DFT results

CHCHCHC adsorbed on Si-terminated hexagonal MoSi2(10-11) was studied in rev-vdW-DF2, where its adsorbate net charge from Bader charge analysis equals -2.86 e, its adsorption-induced work function change at a coverage of one adsorbate per 1.07 nm² equals -0.61 eV and its maximum harmonic vibrational wavenumber of the adsorbate equals 3059 1/cm.
monoclinic HfO$_{2}$ of space group P21/c doped with La (6.25% of cation sites) and Si (3.12% of cation sites), compensated by vacancies on 1.56% of O sites (zero stress, one Hf$_{29}$La$_{2}$SiO$_{63}$ special quasirandom structure (SQS)) was studied in r²SCAN (remark: not checked against measurements), where its ⟨ε$_{∞}$⟩ equals 4.44.
Within transition-state theory on rev-vdW-DF2//r²SCAN+rVV10, the reaction MoO2Cl2 → MoOCl2* + O* at a full inhibitor layer of 1-hexyne (bound by BuCCH → C6H9* + ½ H2; 5.9 per nm²), less one molecule per cell, on pristine Mo(110) (supercell area 1.54 nm², p$_{gas}$ = 10 Pa) (remark: not checked against measurements; from a constrained structure, not a true saddle; other bonds change too; the top may be a constrained point on the way into the layer; with estimated vibrations) is found to have a base-10 logarithm of the per-site net rate in s⁻¹ at 250 °C, assuming no competing reactions of 0.0, a base-10 logarithm of the per-site net rate in s⁻¹ at 400 °C, assuming no competing reactions of -0.1 and a base-10 logarithm of the per-site net rate in s⁻¹ at 550 °C, assuming no competing reactions of -0.1.
the cleavage of the Si–O bond by aqueous H$_{2}$F$_{3}$⁻ in the SiF$_{3}$-OSi(OH)$_{3}$ cluster model of SiO$_{2}$ (extra explicit waters: 3, etchant: 1 M, mechanism: associative) was studied in ωB97M-V/SMD//B3LYP-D4 (remark: this method missed its lab check), where its ΔE$_{elec}$ of the reactant complex vs. separated reactants equals -65.9 kJ/mol, its ΔE$_{elec}$ of TS1 (Si-F formation) vs. separated reactants equals -61.8 kJ/mol, its ΔE$_{elec}$ of the first intermediate (adduct) vs. separated reactants equals -101.3 kJ/mol, its electronic energy of the second transition state relative to the separated reactants (Si-F forms and H transfer) equals -88.2 kJ/mol, its E$_{el}$(INT2, adduct) − E$_{el}$(separated reactants) equals -119.5 kJ/mol and its electronic energy ΔE of the third TS (transfer of H) measured from the isolated reactants equals -119.3 kJ/mol.
H interstitial in amorphous InGaZnO$_{4}$ (cooling rate 270 K/ps) (mean over sites, E$_{F}$ = E$_{CBM}$, vs. ½H$_{2}$) was studied in HSE06 (remark: a learned potential made the glass; not checked against measurements), where its charged-state formation energy (q = +1) equals -0.69 eV and its defect formation energy for q = -1, with only the hydride counted at q = -1 equals 0.89 eV.
Within rev-vdW-DF2, Pd_W in free-standing monolayer 2H-WS$_{2}$ (remark: such values missed their lab check) is found to have a donor level (+/0) above E$_{v}$ of 0.22 eV, a donor level (+/0) below E$_{c}$ of 1.64 eV, a (+1/0) charge transition level relative to the vacuum level of -5.71 eV, an acceptor level (0/-) above E$_{v}$ of 1.38 eV, an acceptor level (0/-) below E$_{c}$ of 0.49 eV and a (0/-1) charge transition level relative to the vacuum level of -4.55 eV.
Within optB88-vdW//rev-vdW-DF2, the reaction Rh(Me-amd)* → Rh(CH3NC(CH2)NCH3)* + H* on Si-terminated MnP-type RhSi(011) (axes b < a < c) (Me-amd: N,N'-dimethylacetamidinate) (remark: the same calculation in rev-vdW-DF2 missed its lab check) is found to have a reaction barrier measured from the adsorbed reactant of 1.34 eV.
MoCl5 adsorbed on a full inhibitor layer of acetylacetone (enol) (bound by Hacac → C5H7O2* + H*; 2.6 per nm²), less one molecule per cell, on bare C54-TiSi2(001) (1.57 nm² cell) was studied in transition-state theory on optB88-vdW//r²SCAN+rVV10 (remark: not checked against measurements; the slab has a lower form; with estimated vibrations), where its activation energy for molecular desorption from the Arrhenius equation at 400 °C equals 5.36 eV, its log10 of the molecular desorption rate constant in s⁻¹ at 250 °C equals -32.3, its log10 of the molecular desorption rate constant in s⁻¹ at 400 °C equals -20.7 and its log10 of the molecular desorption rate constant in s⁻¹ at 550 °C equals -13.5.
Zn on La's site in hexagonal La2O3 (P-3m1) (charge -1) was studied in r²SCAN, where its Bader charge of one O atom 4.6 Å from the defect center (higher value of the 2 types at that distance) equals -1.37 e.
Arsenic on the oxygen site (As$_{O}$) in hafnon (hafnium silicate) was studied in HSE06, where its closest arsenic–silicon distance, charge state 0 equals 2.10 angstrom, its As off-site displacement, q = 0 equals 0.29 angstrom, its closest arsenic–silicon distance, charge state -1 equals 2.06 angstrom and its As off-site displacement, q = -1 equals 0.67 angstrom.
An In atom (neighbours O at 2.13, 2.15, 2.17 and 2.24 Å; H at 1.77 Å; nearest metal In at 3.08 Å; 1.77 Å from the defect) at interstitial H (charge -1; as H on metal; nearest metals In at 1.8 Å, In at 2.5 Å, In at 2.9 Å, Zn at 3.3 Å and Zn at 3.5 Å) in non-crystalline In–Ga–Zn oxide with [In]:[Ga]:[Zn] = 4:1:1 was studied in LAK ΔSCF on r²SCAN geometries (remark: not checked against measurements; a learned potential made the glass; usually not the lowest form at this charge; includes a lasting rearrangement of the glass; without the cell's charged background, about 0.2 eV higher per unit of positive charge), where its In 3d XPS binding energy shift vs. the mean over In atoms in the defect-free film equals -0.19 eV.
t-Hf$_{0.5}$Zr$_{0.5}$O$_{2}$:Fe (P42/nmc) with 6.25% Fe on the cation sublattice and 1.56% charge-compensating V_O on the O sublattice (zero stress, one Hf$_{15}$Zr$_{15}$Fe$_{2}$O$_{63}$ special quasirandom structure (SQS)) was studied in r²SCAN (remark: the same calculation in r2SCAN+rVV10 missed its lab check; the cell is held, and may deform if free; linear only in small fields; functionals disagree widely), where its ⟨ε^S⟩, static relative permittivity equals 63.0, its lowest eigenvalue of the clamped static dielectric tensor equals 19.9, its ε$_{2}$^S (static, ε$_{1}$^S ≤ ε$_{2}$^S ≤ ε$_{3}$^S, principal values) equals 57.2 and its largest eigenvalue of the static dielectric tensor at fixed strain equals 112.0.
Within r²SCAN with HSE06 band edges, tantalum on the scandium site (Ta$_{Sc}$) in ordered Sc$_{0.125}$Al$_{0.875}$N (No. 8) (chemically ordered alloy, growth conditions giving the lowest formation energy, Δμ(Ta) = -0.43 eV, Δμ(Sc) = -1.46 eV with respect to elemental Ta and Sc) (remark: the host itself is unstable; the chemical potentials are unsure; an unsure finite-size correction; not checked against measurements) is found to have a charge-state -3 formation energy (E$_{F}$ at the VB maximum) of 19.86 eV.
Within HSE06 on r²SCAN geometries, a Zn atom (bonded to 4 O; 3.89 Å from the defect) at an O vacancy (charge 0; the missing O was bonded to 4 In; nearest metals In at 1.5 Å, In at 2.1 Å, In at 2.2 Å, In at 2.6 Å and Zn at 3.7 Å) in non-crystalline In–Ga–Zn oxide with [In]:[Ga]:[Zn] = 5:1:6 (remark: such values missed their lab check; a learned potential made the glass) is found to have a C_Q(⁶⁷Zn) of 13.4 MHz.
The 11 O atoms (those within 4 Å of the defect) at an O vacancy (charge +2; the missing O was bonded to 3 In; nearest metals In at 2.2 Å, In at 2.5 Å, Ga at 2.7 Å, Zn at 2.7 Å and Zn at 2.8 Å) in non-crystalline In–Ga–Zn oxide with [In]:[Ga]:[Zn] = 2:1:1 was studied in r²SCAN (remark: not checked against measurements; a learned potential made the glass; includes a lasting rearrangement of the glass; without the cell's charged background, about 0.2 eV higher per unit of positive charge), where its mean O 1s binding energy shift in the initial-state approximation, relative to the same atoms without the defect equals 0.30 eV.
Within r²SCAN, a tungsten interstitial (W$_{i}$) in Si$_{2}$ON$_{2}$ (disilicon dinitride oxide) (No. 36) (remark: this charge state isn't settled) is found to have a Q$_{Bader}$(W), q = +3 of 1.81 e.
CH$_{3}$N(CH$_{3}$)CH$_{2}$C(CH$_{3}$)O on Ni/Si-terminated NiSi(111) was studied in RPBE//rev-vdW-DF2 (remark: the same calculation in rev-vdW-DF2 missed its lab check), where its E$_{ads}$ (negative if bound) equals -0.98 eV and its formation energy referenced to gas-phase CH$_{4}$, H$_{2}$O, NH$_{3}$ and H$_{2}$ equals 5.39 eV.
The Mg-F pair (Mg on Cu's site and F on Cu's site) in Cu (Fm-3m) (108-site supercell, 4.04 Å apart, on lattice sites 3.57 Å apart, sharing no host neighbours) was studied in PBEsol on rescaled r²SCAN geometries (remark: the same calculation in r2SCAN missed its lab check on indium's pairs in Cu and Ag), where its pair binding energy (positive when binding is favorable) equals -0.057 eV.
the reaction PO$_{2}$H(g) + e⁻ → H⁺(g) + PO$_{2}$⁻(g) + e⁻ was studied in ωB97M-V//ωB97X-D3(BJ) (remark: not checked against measurements), where its thermodynamic threshold (T = 0 K) equals 13.44 eV.
w-AlN with 12.5% Si and 4.17% compensating vacancies on the cation sublattice (zero stress, one Al$_{40}$Si$_{6}$N$_{48}$ special quasirandom structure (SQS)) was studied in HSE06 (remark: the same calculation in r2SCAN+rVV10 missed its lab check), where its kt² equals 7.2 %.
MoO$_{2}$Cl$_{2}$/Si(100)-p(2×2), clean surface with buckled dimers (undissociated, 0.85 molecules/nm²) was studied in r²SCAN+rVV10 (remark: at best metastable, as a reacted form is lower in r2SCAN+rVV10), where its shortest Cl_ads–Si_surf bond distance equals 2.27 angstrom, its shortest O_ads–Si_surf bond distance equals 1.68 angstrom, its largest change in molybdenum-chlorine bond length on adsorption equals 0.295 angstrom and its largest change in molybdenum-oxygen bond length on adsorption equals 0.212 angstrom.
Within GGA-PBEsol, wz-AlN with a cation-site Gd concentration of 25% (zero stress, one Al$_{36}$Gd$_{12}$N$_{48}$ special quasirandom structure (SQS)) (remark: not checked against measurements) is found to have a cell length a of 3.293 angstrom and a c of 5.158 angstrom.
Within harmonic transition-state theory on rev-vdW-DF2, the reaction MoF2* + H* → MoF* + HF* on Si-terminated Mo3Si(110) (remark: this method missed its lab check on barriers; the saddle is only one stage's, and another may be higher; DFT didn't follow the whole path) is found to have a log10 of the forward rate constant in s⁻¹ at 200 °C, per site at unit coverages of 0.3, a log10 of the forward rate constant in s⁻¹ at 300 °C, per site at unit coverages of 2.6, a log10 of the forward rate constant in s⁻¹ at 400 °C, per site at unit coverages of 4.2 and a common logarithm of the rate constant of the back reaction in s⁻¹ per site, at 300 °C and unit coverages of 6.3.
V_O near the nitrided SiO$_{2}$/polar-face 4H-SiC interface (in amorphous SiO$_{2}$, 4.3 Å from interface 2 (nitrided SiO$_{2}$ on C-face 4H-SiC(000$\bar{1}$)), site bonded to 2 Si) was studied in r²SCAN (remark: one site in one model; a metastable level in HSE06; not converged with the cell's size; the same calculation in HSE06 missed its lab check), where its defect level (+2/+1) above E$_{V}$ of 4H-SiC equals 0.46 eV.
a 5-layer stack of BN in Ab Bc Cb Ba Ac stacking (stacking listed bottom to top, anions in uppercase) was studied in optB86b-vdW (remark: not checked against measurements), where its out-of-plane distance between the interfacial atomic planes of layers 1 and 2 from the bottom equals 3.259 angstrom, its out-of-plane distance between the interfacial atomic planes of layers 2 and 3 from the bottom equals 3.263 angstrom, its out-of-plane distance between the interfacial atomic planes of layers 3 and 4 from the bottom equals 3.247 angstrom and its out-of-plane distance between the interfacial atomic planes of layers 4 and 5 from the bottom equals 3.258 angstrom.
Within r²SCAN ΔSCF on r²SCAN+rVV10 geometries, a C atom (bonded to 3 H and C, and to Al of the surface) of intact adsorbed GaEt3 on clean α-Al$_{2}$O$_{3}$(0001) slab (at a coverage of 0.73/nm²) (remark: not checked against measurements; at best metastable, as a reacted form is lower) is found to have a C 1s CLS (zero at C attached to 3 H and C in gas-phase Et3Ga) of 0.46 eV, an initial-state part of the C 1s shift (relative to C bonded to 3 H and C in gaseous GaEt3) of 1.56 eV and a final-state (screening) part of the C 1s shift (relative to C bonded to 3 H and C in gaseous GaEt3) of -1.10 eV.
Within DD-PBE0, the F_O defect in a-In-Ga-Zn-O with a cation ratio of In:Ga:Zn = 1:3:6 (averaged across sites) (remark: a learned potential made the glass; not checked against measurements; some of its traps are shallow in r2SCAN, and may ionise in a larger cell) is found to have a transition level (+/-) below E$_{c}$ of -0.06 eV.
Within r²SCAN, an O atom (bonded to 3 Ga; 2.84 Å from the defect) at an O vacancy holding two H (charge +2; as one H on metal and a hydroxyl; the missing O was bonded to 3 Ga; nearest metals Ga at 1.6 Å, Ga at 2.0 Å, Ga at 2.7 Å, Ga at 3.4 Å and Ga at 3.4 Å) in amorphous Ga-Zn oxide (Ga:Zn = 2:1) (remark: such values missed their lab check; a learned potential made the glass; includes a lasting rearrangement of the glass; the sign means little, as η is near 1) is found to have a C_Q(¹⁷O) of 4.66 MHz and an EFG tensor asymmetry of 0.91.
Within r²SCAN, wz-ZnO with a cation-site Be concentration of 25% ((0001) film, ε$_{xx}$ = ε$_{yy}$ = 0%, single SQS cell (Zn$_{36}$Be$_{12}$O$_{48}$)) (remark: not checked against measurements) is found to have a c-axis longitudinal speed of sound under open-circuit conditions of 6.93 km/s.
a shorted capacitor of polar (Pca21) HfO2 (001) between NiO2-ended LaNiO3(001) electrodes (8 cation planes thick, cubic perovskite LaNiO3 strained to fit the film, abrupt single-domain model, polarization counted from cubic fluorite) was studied in r²SCAN+rVV10 (remark: not checked against measurements; the electrode is strained by up to 6.6%; an electrode reconstructed; a band edge is near the Fermi level in r2SCAN+rVV10, so carriers may spill into the film), where its electric field across the film thickness (negative when opposing the polarisation) equals -2.1 MV/cm.
Within HSE06, boron on the silicon site (B$_{Si}$) in quartz (silica) (No. 154) (N↑ − N↓ equivalent to 2 μB at q = +1 and 1 μB at q = 0, higher-lying local minimum at q = 0) (remark: the same atoms are lower as another defect; the carrier changes its orbital on the way; from an extrapolated curve; such barriers missed their lab check, and real ones can be far lower) is found to have a classical barrier to hole trapping by the defect in charge state 0, from configuration-coordinate curves of 0.10 eV and a Marcus barrier for hole capture in charge state 0 of 0.11 eV.
gaseous Si(NH3)⁺ (doublet, cation of: amminesilicon) was studied in ωB97X-D3(BJ), where its vibrational zero-point energy equals 1.015 eV, its lowest vibrational frequency in the harmonic approximation equals 325 1/cm and its highest harmonic frequency ω$_{max}$ equals 3502 1/cm.